DFT results

ZrTiAs2Te2 (Imm2, #44), (100) facet, slab thickness = 5.4 Å / DFT (LDA) / average DOS within approximately ±0.2 eV of the Fermi level 0.619 states/eV per atom
AgCuF6 (R-3, #148), (10-10) facet, slab thickness = 6.1 Å / DFT (PBEsol) / largest on-site spin moment 0.687 μB
HfZrCS (R3m, #160), (11-20) facet, slab thickness = 10.1 Å / r2SCAN+rVV10 / work function φ 3.6 eV
Ti2Sn3S10 (P-3m1), neutral S vacancy (site 2 of 5), 45-atom cell / HSE06+D3(BJ) / computed widest band gap in the vicinity of the Fermi level 0.917 eV / computed HOMO-LUMO gap 0.917 eV
CoPt2Ni (Pmm2, #25), neutral vacant Co site, supercell of 32 atoms / DFT (r2SCAN) / average DOS within approximately ±0.4 eV of the Fermi level 0.912 states/eV per atom / electron spin polarization in an energy window around EF -59.88 % / total spin magnetic moment of the cell 27.19 μB / largest on-site spin moment 2.216 μB
Ru5Rh (P-6m2), (11-20) surface, 4.0 Å film / DFT (PBEsol) / computed energy band gap 0.0 eV
ScWN3 (P21/m), (010) surface, 5.2 Å film / DFT (r2SCAN) / E_vac − E_VBM 4.4 eV
MgCd2HgTe4, (11-20)-oriented slab, ≈9 Å thick, Te → S substitution at the outermost Te sites / HSEsol / EA 4.3 eV
GdY3Cu2O8 (Amm2, #38) / DFT (r2SCAN) / formation energy from the elements -2.9 eV atom⁻¹
D022 VAl3, Cr substitutional on vanadium, 1/9 substitution / DFT (PBEsol) / average DOS within approximately ±0.4 eV of the Fermi level 0.319 states/eV per atom / electron spin polarization in an energy window around EF 8.34 % / total spin magnetic moment of the cell 0.343 μB / largest on-site spin moment 0.511 μB
ZrPd9Sb2 (P4/mmm), neutral Pd vacancy (site 4 of 4), 24-atom cell / vdW-DF3-opt1 / average DOS within approximately ±0.4 eV of the Fermi level 0.503 states/eV per atom
Cr2Ta2C3 (C2/m) / PET-OMat-S (machine-learned potential) / mean atomic volume 11 Å^3/atom
Ti4CrAlC2 (P-6m2, #187) / MACE-MPA-0 (machine-learned potential) / bulk modulus K 141 GPa
BeHgS2 (R3m, #160), (11-20) facet, slab thickness = 9.3 Å / HSE12 / computed minimum direct energy gap 2.772 eV
SnGe3C2 (P3m1, #156), (11-20) facet, slab thickness = 3.6 Å / DFT (r2SCAN) / mean nearest-neighbour distance 1.921 angstrom / film thickness measured between the outermost atomic centers 2.933 angstrom / minimum interatomic distance 1.855 angstrom
orthorhombic Sb2Se3 (Pnma, #62), 2D sheet, thickness 1 layer / r2SCAN+D4 / EA 4.3 eV [experiment: Sb2Se3 (Pnma): electron affinity 4.15 eV]
Cd2HgTe3 (Cc, #9), Al substitutional on Hg, 1/6 substitution / DFT (r2SCAN) / unit cell dimension a 8.016 angstrom / cell length b 13.87 angstrom / lattice parameter c 8.068 angstrom / mean dopant-site bond length (CN = 4) 2.669 angstrom / per-atom volume change ΔV/V0 -0.165 %
In2Au2Sn (P21/m, #11), (010) facet, slab thickness = 7.1 Å / DFT (r2SCAN) / surface formation energy 0.7 J m-2
SrCoRuGe2 (I-4m2, #119), (100) facet, slab thickness = 6.2 Å / hybrid DFT (HSE06) / computed energy band gap 0.0 eV
CaLa4Au5 (P4/mmm, #123), (110) facet, slab thickness = 10.4 Å / DFT (PBEsol) / work function φ 2.9 eV
HfSnGe2O8 (Imm2, #44), (100) facet, slab thickness = 9.8 Å / hybrid DFT (HSE06) / EA 5.4 eV
H2InAsO5 (P-1), Si substituting for As, 1 in 4 / AM05 (remark: doubtful) / computed widest band gap in the vicinity of the Fermi level 2.375 eV
W4S6TeSe (Pm, #6) / HSE06+D3(BJ) (remark: doubtful: it includes the strain energy of another functional's geometry) / enthalpy of mixing ΔH_mix from the P2/m end members W2S3Se and W2S3Te 3.016 meV/atom
CaYCu2Ge2 (P-3m1), (11-20) surface, 6.3 Å film / DFT (PBEsol) / surface formation energy 1.5 J m-2